Formula & Symmetry & Theory & Result \\
\hline
Ag2AuBr6 & P-1 & HSE06 & theoretical least direct gap 1.40 eV; theoretical band gap with spin-orbit coupling 1.36 eV \\
tetragonal ordered Sn0.75Ge0.25 & P-4m2 & r2SCAN+rVV10 & elongation of the equilibrium shape 1; flatness of the equilibrium shape 1; share of the equilibrium shape on its main form of face 22 %; mean surface energy of the equilibrium shape 0.82 J/m²; formation energy of a 5 nm particle 0.237 eV per atom; sphericity of the equilibrium shape 0.98 \\
orthorhombic LiN3Si2 & Cmc2_1 & the study of doping limits (r2SCAN+rVV10, against HSE06's band edges) & n-type doping limit below the conduction-band bottom 1.71 eV; p-type doping limit above the valence-band top 0.78 eV; lower doping limit 0.78 eV \\
Na3HfNbSi3O12 & Cc & r2SCAN+rVV10 & net moment 0.00 μB/atom \\